Within PBEsol, a (110) slab of MgGa$_{2}$SiN$_{4}$ (space group No. 121) is found to have an E$_{surf}$ of 2.1 J m-2.

The (114) surface of La2Pd3Cd (space group Pnma) was studied in r²SCAN, where its E$_{surf}$ equals 0.9 J m-2.

Within r²SCAN, a (110) slab of Ti$_{3}$Nb$_{13}$ (space group No. 221) is found to have an E$_{surf}$ of 2.1 J m-2.

A (101) slab of BaAu$_{2}$Ga$_{2}$ (space group No. 62) was studied in r²SCAN, where its E$_{surf}$ equals 0.7 J m-2.